K4 La3 S8 Sc1 (space group R-3m, no. 166) / r2SCAN+rVV10 / splitting of the top two valence bands 0.00 eV
Ga1 La3 N1 (space group Cmcm, no. 63) / r2SCAN+rVV10 / Ga 4p electron count per atom (filled states) 2.1 / mean energy of the filled gallium 4p states measured from the Fermi level -1.10 eV / N 2p electron count per atom (filled states) 3.9 / mean energy of the filled nitrogen 2p states measured from the Fermi level -3.01 eV
ordered Sr0.5Ca0.5AuBi (space group P-3m1, no. 164) / r2SCAN+rVV10 / interband imaginary permittivity ε″ at 0.5 eV 7.8 / interband imaginary permittivity ε″ at 0.75 eV 11 / interband imaginary permittivity ε″ at 1 eV 9.6 / interband imaginary permittivity ε″ at 1.25 eV 8.5 / interband imaginary permittivity ε″ at 1.5 eV 14 / interband imaginary permittivity ε″ at 2 eV 28
Ga2 In1 Sr1 Zn1 (space group Imm2, no. 44) / r²SCAN / C44 37.5 GPa / C55 37.1 GPa / C66 36.0 GPa
Se3 Sn1 Te1 (space group P63mc, no. 186) / r2SCAN+rVV10 / Sn 5s partial density of states at the Fermi level per eV per Sn atom 0.013 / Sn 5p partial density of states at the Fermi level per eV per Sn atom 0.008 / Te 5s partial density of states at the Fermi level per eV per Te atom 0.001 / Te 5p partial density of states at the Fermi level per eV per Te atom 0.024 / Se 4p partial density of states at the Fermi level per eV per Se atom 0.022
Cl3 In1 Sn1 (space group R-3, no. 148) / r2SCAN+rVV10 / density of states effective mass for electrons 3.3 m_e / Nc at 300 K 1.5e+20 cm⁻³ / energy offset of the second conduction band from the first 0.13 eV / effective mass (holes) 8.4 m_e / density-of-states mass md* for holes 15 m_e / valence-band effective DOS at 300 K 1.4e+21 cm⁻³
Ga2 La1 Pt2 Sc1 (space group P-3m1, no. 164) / r²SCAN / Fermi-level density of states g(EF) in the presence of SOC 0.54 per eV per atom
Ca2 O6 Ta1 Y1 (space group Pc, no. 7) / r²SCAN / computed spin-orbit-corrected direct band-gap energy 5.02 eV
Ag3 Ga8 La3 (space group Immm, no. 71) / r²SCAN / ⟨ε2^inter⟩ (800–2500 nm) 41
Au3 Ba1 Mg5 (space group Cmcm, no. 63) / r²SCAN / real part of the dielectric function at 633 nm -14 / ε″(633 nm) 12
Cu[B(OH)4]Cl (space group P4/n) / r²SCAN / log-log slope of magnetic moment versus volume 0.02 / bulk modulus 34.8 GPa
Ba2 Mn1 Te3 (space group Cmcm, no. 63) / r2SCAN+rVV10 / avg. Bader vol. (Ba) 29.6 Å³ / avg. Bader vol. (Mn) 17.2 Å³ / avg. Bader vol. (Te) 51.1 Å³
Hf6 Ru1 Sb2 (space group P-62m, no. 189) / r²SCAN / mean atomic volume 21.0 Å³/atom
SnSbBS4 (space group P21) / r2SCAN+rVV10 shifted to the HSE06 gap / refractive index along c* at a wavelength of 589 nm 2.82 / index of refraction for a-polarized light (589 nm) 2.99 / index of refraction along b at a wavelength of 589 nm 3.36
Cu4 Te4 Ti1 (space group I-42m, no. 121) / r²SCAN / computed min. direct gap 1.32 eV / computed Eg (with SOC) 1.01 eV
Fe1 Hf1 O6 Sr2 (space group Fm-3m, no. 225) / r2SCAN+U / real part of the dielectric function at 633 nm 1.7 / ε″(633 nm) 1.2